First-principles data

Crystal; Space group; Case; Theory; Remark; Result
gas-phase protolysis Ru(Me-amd)2(CO)2 + CH3CH(CH3)OH → Ru(CH3CH(CH3)O)(Me-amd)(CO)2 + HMe-amd; -; HMe-amd: N,N'-dimethylacetamidine, Me-amd: N,N'-dimethylacetamidinate; PW6B95-D3(BJ)//ωB97X-D3(BJ); "the same calculation in ωB97M-V missed its lab check on activation energies; the saddle lies below the separated products"; ΔH‡(298 K) relative to separated reactants on the singlet surface 30.5 kJ/mol
SiH3 adsorbed on Ru/Si-terminated CsCl-type RuSi(110) precovered with 3.1 PF3 per nm²; -; 0.97 nm² cell; optB88-vdW//rev-vdW-DF2; the same calculation in rev-vdW-DF2 missed its lab check on clean surfaces; "formation energy w.r.t. SiH4(g) + H2(g) -1.09 eV; adsorption energy relative to that on the clean surface (positive = destabilized) 0.12 eV"
amorphous In-Zn oxide (In:Zn = 5:1); -; "In atom (neighbours O at 2.11, 2.16, 2.19 and 2.24 Å; H at 1.78 Å; nearest metal In at 3.17 Å; 1.78 Å from the defect) at an O vacancy holding two H (charge +2; as one H on metal and a hydroxyl; the missing O was bonded to 3 In; nearest metals In at 2.0 Å, In at 2.3 Å, In at 2.7 Å, Zn at 2.8 Å and In at 3.5 Å)"; LAK on r²SCAN geometries; "such values missed their lab check, which had only other elements; a learned potential made the glass"; "C_Q(¹¹⁵In) -275 MHz; asymmetry ηQ of the quadrupole coupling tensor 0.42"
(Sr, Hf) co-substituted perovskite BaTiO3 (1 Sr on Ba sites and 1 Hf on Ti sites per 8 formula units); -; one quasirandom cell at its zero-stress lattice parameters, R3m space group, pseudocubic axes ordered a ≤ b ≤ c; DFT-PBEsol; "not checked against measurements; the cell is polar, so this may be a frozen ferroelectric's response; includes local shifts around the defects"; polarization estimated from nominal ionic charges 20.9 μC cm⁻²
O vacancy holding one H in amorphous In-Sb oxide (In:Sb = 5:1); -; average over sites; HSE06 + transition-state theory with r²SCAN prefactors; "a learned potential made the glass; not checked against measurements; in r2SCAN it would probably ionise first at some sites"; "log₁₀ Γ (Γ in s⁻¹), minimum-barrier hop from metal-bonded H to hydroxyl, charge +1, T = 100 °C 1.7; log₁₀ Γ (Γ in s⁻¹), minimum-barrier hop from metal-bonded H to hydroxyl, charge +1, T = 250 °C 4.9; log₁₀ Γ (Γ in s⁻¹), minimum-barrier hop from metal-bonded H to hydroxyl, charge +1, T = 400 °C 6.7"
amorphous SiO2 surface carrying 4.1 × 10¹⁴ OH/cm²; -; "band of the C-C stretch of CH3 bonded to C (mixed with the N-C stretch of CH3 bonded to N; N-C stretch of CH2 bonded to C and N; the higher in wavenumber of 2 such; one mode per cell) at the reacting site after the step O-H* + (O)2Hf(NEtMe)2* → (O)3Hf(NEtMe)* + HNEtMe (earlier: Hf(NEtMe)4 binds at O-H and loses NEtMe as HNEtMe, then the grafted group loses NEtMe as HNEtMe to another O-H), supercell cross-section 1.5 nm²"; DFT-PBEsol; "not checked against measurements; one small patch, and a learned potential made the glass; the product may have lower forms; rough, from few k-points"; sum of the two in-plane components of the infrared intensity per cell 28 km/mol
4H-SiC; P63mc; Ga on Si's site next to interstitial C, 4H polytype, charge 0, spin 1/2, on the quasi-cubic site of Si, about Cs symmetry, nucleus: Ga with 5 C at 1.96 to 2.21 Å, part of the defect, 2.2 Å from the atom with the most spin; DFT-HSE06; the isotropic part lacks core polarization; "⁶⁹Ga isotropic hyperfine coupling -7.50 MHz; dipolar hyperfine coupling T(⁶⁹Ga) (A∥ = A_iso + 2T) -1.43 MHz"
the reaction Al(acac)(CH3)* → Al(CH3)* + acac* on Mo(111); -; acac: acetylacetonate; rev-vdW-DF2; this method missed its lab check; forward activation barrier from the adsorbed reactant 1.64 eV